Simulation summary

When LaNiSb [F-43m] is calculated with r²SCAN, the rigidity modulus is 37 GPa and the elastic modulus is 96 GPa.
When Eu3 Hf3 Sb4 [P$\bar{3}$1m, #162] is calculated with r²SCAN (remark: the magnetic order is undecided), the net magnetization is 0.66 μB/atom.
When MnAl3Ge [Pmm2] is calculated with r²SCAN, the volume per atom is 16.6 A^3/atom.
When Br1 O1 Sc1 [P2$_{1}$3, #198] is calculated with r2SCAN+D4, the rigidity modulus is 47 GPa and the elastic modulus is 122 GPa.
When Ba2 Pb2 Sn4 Sr1 [C2/m, #12] is calculated with r2SCAN+rVV10, the rigidity modulus is 21 GPa and the elastic modulus is 53 GPa.
We ran r2SCAN+rVV10 on Al1 Ru3 Sb4 [P4/nmm, #129] (remark: the magnetic order is undecided) and found that its maximum magnetic moment on an individual atom is 0.28 Bohr magnetons, its magnetization is 0.00 T, its abs(P(E$_{F}$)) is 0.00 % and its energy by which FM order is favored over the best competing order is -1 meV per magnetic atom.
When Ga1 Ni1 Sc2 [Fm$\bar{3}$m, #225] is calculated with r²SCAN, the volume per atom is 17.2 A^3/atom.
We ran r2SCAN+rVV10 on P4 Pt1 Si2 [P2/m, #10] and found that its volume per atom is 19.0 A^3/atom.
We ran r2SCAN+U on ZnFeO2 [Pna21] and found that its bulk modulus is 135 GPa.
We ran r2SCAN+U, by a search for non-collinear orders on Ba2 Fe6 O11 [P$\bar{6}$, #174] and found that its total magnetization from a noncollinear calculation is 0.00 μB per formula unit.
We ran HSE on HgMn4Te4 [I4/mmm] and found that its calculated energy gap is 1.75 eV.
When B2 Fe1 Nb1 [Pnma, #62] is calculated with PBEsol+DMFT at 600 K with a fixed double counting, the share of the density of states projected onto magnetic ions at the poorer gap edge in dynamical mean-field theory (0 if there is no gap or a wide band sets it) is 0.00 %.